- Ni2AgIr4 (Imm2): DFT (r2SCAN) calculated band gap 0.00 eV
- monoclinic SiSSe (P2_1/c, #14), +1% strain applied along the [001] axis: LC-ωPBE calculated band gap 8.90 eV
- tetragonal ordered Ge0.5Sn0.5PbC (I-4m2, #119): DFT (PBEsol) calculated band gap 0.00 eV
- hexagonal Co6TaSi4 (P-6m2, #187): DFT-LDA calculated band gap 0.00 eV
- orthorhombic C2N2Se (Cmce, #64), under 4 GPa: r2SCAN+rVV10 calculated band gap 3.34 eV
- cubic Sr2ScAuO6 (Fm-3m, #225), under 9 GPa: DFT-LDA calculated band gap 1.81 eV
- tetragonal Ti2Co5NiAl4 (I4/mmm, #139), ε = +1.5% along [001], all other strain components zero: DFT (r2SCAN) calculated band gap 0.00 eV
- orthorhombic Co2PtCu (Pmmm, #47): hybrid DFT (HSE06) calculated band gap 0.00 eV
- hexagonal Mg3Ni2PdGa3 (P-6, #174), +2% strain applied along the [11-20] axis: optPBE-vdW calculated band gap 0.00 eV
- TaNb2MoS8 (Pmm2), +1% uniaxial strain along [100], other dimensions held: rev-vdW-DF2 calculated band gap 0.00 eV
- orthorhombic scandium oxide chloride (Pmmn, #59): r2SCAN+D3(BJ) calculated band gap 4.81 eV
- trigonal ZnHg2SSe2 (P3m1, #156): hybrid DFT (HSE06) calculated band gap 0.00 eV
- monoclinic Mn3Pt7 (C2/m, #12), -3% strain applied along the [010] axis: DFT (PBEsol) calculated band gap 0.00 eV
- A15 Cr3Pt (Pm-3n, #223), under 10 GPa: DFT (r2SCAN) calculated band gap 0.00 eV
- orthorhombic FeCo3Ni (Pmm2, #25): HISS (remark: not the ground state) calculated band gap 0.00 eV
- rhombohedral NaCdI3 (R-3, #148), (0001)-plane biaxial strain: -2%: DFT-LDA calculated band gap 2.03 eV
- cubic Sr3SnS4 (Pm-3m, #221): hybrid DFT (HSE06) calculated band gap 0.83 eV
- tetragonal TaV5C4 (P4/m, #83): hybrid DFT (HSE06) calculated band gap 0.00 eV
- monoclinic ordered CaSi0.25Ge0.75 (Cm, #8): DFT (PBEsol) calculated band gap 0.00 eV
- tetragonal V3PdCu (I4mm, #107), (001)-plane biaxial strain: -1.5%: DFT (PBEsol) calculated band gap 0.00 eV
- orthorhombic BeMg2SeTe2 (Imm2, #44): HSEsol calculated band gap 2.41 eV
- orthorhombic ordered In0.5Ga0.5As0.5Sb0.5 (Pmmn, #59): hybrid DFT (HSE06) calculated band gap 0.00 eV
- rhombohedral COSe (R3m, #160): PBEsol+D3(BJ) calculated band gap 4.35 eV
- rhombohedral Cd5Zn2S6Se (R3m, #160): hybrid DFT (HSE06) calculated band gap 2.17 eV
- monoclinic Ga2SeSTe (Cc, #9): B1WC calculated band gap 2.79 eV
- MnAsS4 (C2/m), spins parallel: hybrid DFT (HSE06) calculated band gap 0.00 eV
- monoclinic Pd3Ni2 (C2/c, #15), FM state: DFT (PBEsol) calculated band gap 0.00 eV
- monoclinic Sr2CdPBi (P2_1/m, #11): HISS calculated band gap 0.75 eV
- rhombohedral C12H12CrO6 (R3, #146), under 1 GPa: HSE06+D3(BJ) calculated band gap 4.45 eV
- β-silver gallate: DFT (r2SCAN) calculated band gap 0.64 eV; vs lab value: band gap 2.18 eV (β, cristobalite structure)
- Hf2ZrSiC4 (P3m1), P3m1 order with 20% unlike pairs: rVV10 calculated band gap 1.06 eV
- ZrSnTeS3, freestanding sheet: DFT (r2SCAN) calculated band gap 0.00 eV